reaction Cu(hfac)* + H* → Cu* + Hhfac* on Al-terminated θ-CuAl2(001), Hhfac: hexafluoroacetylacetone (enol), hfac: hexafluoroacetylacetonate by rev-vdW-DF2 (remark: a lower path, on which other bonds change too, may exist) → Cu-O separation at the saddle point for the dissociating bond 2.70 Å, O–H distance in the transition state, forming bond 1.22 Å, absolute value of the transition-state imaginary frequency, frozen slab 1119 cm^-1, total net Bader charge of the adsorbed species in the TS geometry -3.18 e, zero-point vibrational energy correction to the forward reaction barrier -0.02 eV